Calculated properties

| Crystal | System | Functional | Remark | Result |
|---|---|---|---|---|
| an Al vacancy near the interface of SiO2 on the polar faces of Al0.25Ga0.75N | 3.9 Å into the Al0.25Ga0.75N from interface 2, the N face, (000-1), of Al0.25Ga0.75N against SiO2, at a site bonded to 4 N | HISS | one site in one model; not converged with the cell's size; the same calculation in HSE06 missed its lab check | energy of the 0/-2 transition level relative to the valence-band edge of Al0.25Ga0.75N 2.11 eV |
| N_3≡Sb configuration, Sb substituting for the dangling-bond Si, near the interface of Si3N4 on the polar Al0.25Ga0.75N faces | 5.1 Å into the amorphous Si3N4 from interface 2, the N face, (000-1), of Al0.25Ga0.75N against Si3N4 | HISS | one site in one model; its depth differs with its charge; the same calculation in HSE06 missed its lab check | energy of the 0/-1 transition level relative to the valence-band edge of Al0.25Ga0.75N 3.21 eV |
| V_N–2H complex near the Al2O3/Al0.25Ga0.75N(0001) interface | 1.5 Å into the Al0.25Ga0.75N from interface 1, the Ga face, (0001), of Al0.25Ga0.75N against Al2O3 | r2SCAN | one site in one model; its depth differs with its charge; the same calculation in HSE06 missed its lab check | energy of the +3/+1 transition level relative to the valence-band edge of Al0.25Ga0.75N 1.52 eV |